Computed values

DFT-HSE06 gives P on Si's site with added H near the interface of SiO2 on the polar faces of 4H-SiC (5.8 Å into the 4H-SiC from interface 1, the Si face, (0001), of 4H-SiC against SiO2) (remark: one site in one model; a metastable level; the passivant doesn't stay bonded at the defect; this method missed its lab check) an Et − Ev (+2/+1), 4H-SiC of 2.06 eV and an Et − Ev (+1/0), 4H-SiC of 0.69 eV.